Simulation summary

Within DFT (LDA), tetragonal AlLiO2(110) surface in I4_1/amd (slab thickness = 6.9 Å) is found to have an E_vac − E_VBM of 5.83 eV.

tetragonal RbCl2(100) surface in I4/mmm (slab thickness = 6.7 Å) was studied in DFT-r2SCAN, where its E_vac − E_VBM equals 5.28 eV.